B1 Cd3 N3 [P4/mmm], uniaxial strain ε = +2% along [100] | r2SCAN | average DOS within approximately ±0.2 eV of the Fermi level: 0.079 states/eV per atom | strain energy: 2.605 meV per atom | σ (uniaxial, tension positive): 3.087 GPa
Br1 In2 Sb1 [P-6m2] | PBEsol+D3(BJ) | average DOS within approximately ±0.2 eV of the Fermi level: 0.445 states/eV per atom